* reaction of Sn(OH)3(OSn(OH)3) with H2SO4 in water to give Sn(OH)3(OS(O)2(OH)) and Sn(OH)4, 1 mol dm⁻³ in pure water, undissociated forms, no explicit solvent: ωB97M-V/SMD//B3LYP-D4 (remark: checked against only a few measurements) reaction Gibbs energy ΔrG at 25 °C -23.0 kJ mol⁻¹, electronic energy change of the reaction -12.0 kJ mol⁻¹
* ceria (CeO2), As interstitial: HSE06 (remark: a lower state may be missing; this method missed its lab check on levels) ZPL energy for hole capture by the +2 charge state 2.80 eV, structural relaxation energy after a defect of charge +2 captures a hole 0.86 eV, average phonon energy ⟨ħω⟩ for hole trapping at a defect of charge +2 67 meV, Huang–Rhys factor S (lower bound, hole capture, q = +2) 12.9, classical barrier for nonradiative hole capture in charge state +2 1.08 eV, emission peak energy for radiative hole capture in charge state +2 1.93 eV
* O diffusion toward the bulk at the Si-terminated (111) surface of C54 TiSi2, axes a < b < c, the most weakly bound atom of an adsorbed layer of 4.4 O atoms/nm² (3 per cell), with the others left on the surface, from its most stable site on the surface to that up to 2.15 Å deep: r²SCAN+rVV10 + harmonic transition-state theory on rescaled rev-vdW-DF2 geometries and vibrations (remark: not checked against measurements; the clean surface is partly reconstructed) decimal logarithm of the rate constant k in reciprocal seconds at 200 °C -3.9, decimal logarithm of the rate constant k in reciprocal seconds at 300 °C -1.0, decimal logarithm of the rate constant k in reciprocal seconds at 400 °C 1.0
* α-cristobalite SiO2(101) with single silanols (one OH per surface Si) at 4.9 per nm², reaction O-Zr(NMe2)3* → O-Zr(NMe2)(NMeCH2)* + HNMe2 (hydrogen transfer between ligands; following O-H* + Zr(NMe2)4 → O-Zr(NMe2)3* + HNMe2; the grafted Zr is bonded to one O and one OH of the surface), 1.63 nm² simulation cell: transition-state theory on RPBE//r²SCAN+rVV10 (remark: not checked against measurements; a lower path may exist) base-10 logarithm of the barrier-crossing rate constant in s⁻¹ at 100 °C -5.3, base-10 logarithm of the barrier-crossing rate constant in s⁻¹ at 200 °C -1.6, base-10 logarithm of the barrier-crossing rate constant in s⁻¹ at 300 °C 0.8, base-10 logarithm of the barrier-crossing rate constant in s⁻¹ at 400 °C 2.5
* gaseous AsFCl2: PBE0-D3(BJ) electric dipole moment 1.88 D, E_HOMO -8.95 eV, calculated frontier orbital energy gap 7.18 eV, zero-point vibrational energy 12.6 kJ mol⁻¹, S°(298 K) 324 J/(mol K), harmonic wavenumber of the strongest infrared band 401 cm⁻¹
* amorphous InGaZnO4 (cooled at 3 K/ps), Ga atom (neighbours O at 1.80, 1.81 and 1.88 Å; H at 1.61 Å; nearest metal Ga at 3.01 Å; 1.61 Å from the defect) at an O vacancy holding one H (charge +1; as H on metal; the missing O was bonded to 2 In and 1 Ga; nearest metals Ga at 1.8 Å, In at 2.0 Å, In at 2.4 Å, Zn at 3.2 Å and Zn at 3.3 Å): HSE06 ΔSCF on r²SCAN geometries (remark: not checked against measurements; a learned potential made the glass; without the cell's charged background, about 0.2 eV higher per unit of positive charge) Ga 2p core-level binding energy shift relative to the Ga average in the defect-free film 0.46 eV
* the aqueous equilibrium [TiOF(OH)3]²⁻ + HF ⇌ [TiOF2(OH)2]²⁻ + H2O: ωB97M-V/SMD//B3LYP-D4 with no outer waters (remark: not checked against measurements, and ωB97M-V/SMD's mean absolute error on binding constants is 8.1 log units) log K at 25 °C 12.1, ΔG°_rxn(25 °C) -69.0 kJ mol⁻¹
* near-interface H interstitial in nitrided SiO2/4H-SiC on the polar faces, depth 3.5 Å in a-SiO2 from interface 1, Si-face 4H-SiC(0001)/nitrided SiO2, binds to 1 O in charge state +1 and to 1 Si in charge state -1: HISS (remark: one site in one model; shallow levels aren't counted; its depth differs with its charge) stable charge state at the VBM of 4H-SiC 1 e, stable charge state at the CBM of 4H-SiC -1 e